{"compound": "Ga2Al2NAs2P", "space_group": "Cm", "method": "DFT-PBE", "mean interatomic distance between phosphorus and its 4 nearest neighbouring atoms [Å]": 2.446, "mean interatomic distance between arsenic and its 4 nearest neighbouring atoms [Å]": 2.433}
{"compound": "Al3AsPSb", "space_group": "C2221", "method": "DFT-PBEsol", "mean interatomic distance between phosphorus and its 4 nearest neighbouring atoms [Å]": 2.402}
{"compound": "In5GaAs3P3", "space_group": "Pm", "method": "DFT (LDA)", "mean interatomic distance between phosphorus and its 4 nearest neighbouring atoms [Å]": 2.511, "mean interatomic distance between arsenic and its 4 nearest neighbouring atoms [Å]": 2.569}
{"compound": "TlTiPSe5", "space_group": "C2/m", "method": "DFT-PBE", "mean interatomic distance between phosphorus and its 4 nearest neighbouring atoms [Å]": 2.229}
{"compound": "Na3PS2Se2", "space_group": "P21", "method": "DFT-PBEsol", "mean interatomic distance between phosphorus and its 4 nearest neighbouring atoms [Å]": 2.148}
{"compound": "Ga6AsP3Sb2", "space_group": "P1", "method": "DFT-PBEsol", "mean interatomic distance between phosphorus and its 4 nearest neighbouring atoms [Å]": 2.380}
{"compound": "In5GaAs2P4", "space_group": "Pm", "method": "DFT (LDA)", "mean interatomic distance between phosphorus and its 4 nearest neighbouring atoms [Å]": 2.508, "mean interatomic distance between arsenic and its 4 nearest neighbouring atoms [Å]": 2.562}
{"compound": "Ga5AlPN2As3", "space_group": "Pm", "method": "DFT-PBEsol", "mean interatomic distance between phosphorus and its 4 nearest neighbouring atoms [Å]": 2.349, "mean interatomic distance between nitrogen and its 4 nearest neighbouring atoms [Å]": 2.077}